Simulation summary

According to HSE06, the C_Al–C_O complex in corundum (aluminium oxide) (most favourable atomic arrangement for each defect charge) (remark: not checked against measurements) has a relaxation volume at charge -3, Fermi level at the top of the valence band of 15.3 Å^3, a relaxation volume ΔV_rel of the -3 charge state, Fermi energy at the conduction band edge of -9.3 Å^3, a biaxial strain coefficient of the formation energy ((001) plane, tensile strain positive) in charge state -3, Fermi energy at the valence-band maximum of -676 meV/%, a lowest slope of formation energy vs. tensile strain among defect orientations, uniaxial stress along [100], charge -3, Fermi level at the valence band maximum of -296 meV/% and a strain coefficient of the formation energy (tension positive) for uniaxial loading along [100] with free lateral relaxation, most positive over orientations, charge -3, Fermi level at E_V of -157 meV/%. According to r2SCAN, interstitial Br (Br_i) diffusion in rhodium aluminide (RhAl) (Pm-3m, no. 221) (highest saddle point along the three-dimensional migration path, Br adjacent to 4 Al and 2 Rh) (remark: rough, from a coarse k-mesh) has a relaxation volume ΔV_rel of 34.6 Å^3.